First-principles data

## CaLaRh4Ge4 in P4/mmm
r2SCAN results
bulk modulus B_0: 120 GPa

## CaSi23 in Pm-3n
r2SCAN results
bare plasma frequency ω_pl: 1.74 eV
Fermi velocity v_F (rms): 3.23 ×10⁵ m/s
ρλ: 53.5 ×10⁻¹⁶ Ω m²

## K2CaInSb2 in Ibam
r²SCAN+rVV10 results
D(E_F) with spin-orbit interaction: 0.22 per eV per atom

## Sc4Ru2CuZn in R-3m
r2SCAN results
bulk modulus B_0: 121 GPa

## Sr2Pd3In2 in C2/m
r2SCAN results
C46: 0.4 GPa

## FrP2IO8 in C2/m
r2SCAN results
electron m* (∥ b): 0.38 m_0
electron m* at 12° relative to the a axis: 16 m_0

## BaCa3Ni in Pmn2_1
r²SCAN+rVV10 results
Ni quadrupolar coupling magnitude: 14.1 MHz
highest pure quadrupole resonance frequency of nickel: 7.10 MHz

## Ba5P2O2 in Ima2
r²SCAN+rVV10 results
C44: 23.4 GPa
C55: 15.8 GPa
C66: 20.0 GPa

## Y2RhIrAl4 in Amm2
r2SCAN results
remark: metallic, and in good metals electrons carry most of the heat
ratio of bulk modulus to shear modulus: 2.14
speed of sound (longitudinal): 5.00 km s⁻¹
v_t: 2.68 km s⁻¹
Debye sound velocity v_D: 3.00 km s⁻¹
Debye temperature (Θ_D): 335 K
lower limit of lattice thermal conductivity: 0.81 W m⁻¹ K⁻¹

## MnAsO4 in Cmmm
r²SCAN+U results
C11: 532 GPa
C12: 5.2 GPa
C13: 181 GPa
C22: 193 GPa
C23: 77.1 GPa
C33: 528 GPa

## BaCdF4 in Cmc2_1
HSE06 results
calculated bandgap energy: 5.95 eV

## Cu3Zn4Al in C2/m
r2SCAN results
unscreened Drude ħω_p: 7.82 eV
minimum principal-axis bare plasma energy ħω_p,min: 7.61 eV
lowest-energy plasmon: 14.07 eV
plasmonic quality factor −ε_1/ε_2 at 633 nm: 0.27
total solar absorptance of an opaque surface: 27 %
T_vis of a 10 nm film: 13 %

## RbLi2AsSe4 in I-42m
r²SCAN+rVV10 results
minimum As–Se interatomic distance: 2.33 Å
minimum Li–Se interatomic distance: 2.67 Å
minimum Rb–Se interatomic distance: 3.32 Å

## Zr4NiN2 in Cmcm
r2SCAN results
absorptive part of the interband relative permittivity at 3 eV: 13
absorptive part of the interband relative permittivity at 5 eV: 9.2

## Sr2MgBiSb in Cmc2_1
r²SCAN+rVV10 results
6s orbital population per Bi atom (occupied states): 1.8
occupied Bi 6s band center relative to the valence band maximum: -10.15 eV
6p orbital population per Bi atom (occupied states): 4.9
occupied Bi 6p band center relative to the valence band maximum: -1.46 eV
5s orbital population per Sb atom (occupied states): 1.8
occupied Sb 5s band center relative to the valence band maximum: -8.57 eV

## Ni2B in Fm-3m
r2SCAN results
3d orbital population per Ni atom (occupied states): 8.8
normalized first moment of the occupied Ni 3d projected density of states about E_F: -2.30 eV
2p orbital population per B atom (occupied states): 2.7
normalized first moment of the occupied B 2p projected density of states about E_F: -4.50 eV

## Rb2MoBrCl6 in P1
HSE06 results
largest unsigned sphere-projected magnetic moment among molybdenum sites: 1.12 μ_B
largest unsigned sphere-projected magnetic moment among bromine sites: 0.34 μ_B
largest unsigned sphere-projected magnetic moment among chlorine sites: 0.18 μ_B

## TaV3Te8 in P-6m2
r²SCAN+rVV10 results
abs(m_spin) on Ta (SOC): 0.10 μ_B
abs(m_spin) on V (SOC): 1.30 μ_B
net spin moment μ_S from a spin-orbit calculation: 1.27 μB per formula unit

## ordered Ba0.25Ca0.75Al2 in P3m1
r2SCAN results
Al–Al nearest-neighbor distance: 2.79 Å
minimum Ca–Al interatomic distance: 3.31 Å
minimum Ba–Al interatomic distance: 3.37 Å

## Li2TeI6 in R-3
r²SCAN shifted to the HSE06 gap + spin-orbit coupling results
refractive index extrapolated to infinite wavelength: 2.72
electronic contribution to the dielectric constant: 7.42
real part of the complex refractive index at 589 nm: 3.69
long-wavelength Δn: 0.060
birefringence at 589 nm: 0.190
direct absorption edge (α = 1 μm⁻¹): 2.15 eV

## Cu7Ag in Fmmm
r2SCAN results
volume per atom: 12.2 Å³/atom

## Ag2ZrBr6 in R-3
r²SCAN+rVV10 results
conduction-band effective mass parallel to the ab plane: 1.2 m_0

## C7H13N3 in P-1
r²SCAN+rVV10 results
average Bader volume per C atom: 7.4 Å3
average Bader volume per H atom: 6.3 Å3
average Bader volume per N atom: 13.2 Å3

## BaAu2InSe4 in I222
r²SCAN+rVV10 results
mean imaginary part of the interband dielectric function from 800 to 2500 nm: 5.9